Simulation summary

HISS gives CdCrSi4O10 in P4/ncc a theoretical electronic band gap of 4.85 eV.
LDA predicts that Hf2Cu2GeSiSb2 in P-4m2 has a theoretical electronic band gap of 0.00 eV.
HSE gives CdZrF6 in P-31c a theoretical electronic band gap of 8.09 eV.
HSE gives SnTe in F-43m a theoretical electronic band gap of 0.31 eV. In the lab, SnTe (Fm-3m) shows a band gap of 0.18 eV.
GW (G0W0 from PBEsol) predicts that SrAl2ZrO6 in R32 has a theoretical electronic band gap of 5.26 eV.
HSE gives CTe2 in Cmce a theoretical electronic band gap of 0.88 eV.
evGW0@PBEsol gives Ba4Zn2PNAs2 in Pm (remark: doubtful: the step to a band edge, which was taken from another method's bands, may not hold here) a theoretical electronic band gap of 1.13 eV.
OFR2 predicts that Zr6RuGa2 in P-62m has a theoretical electronic band gap of 0.00 eV.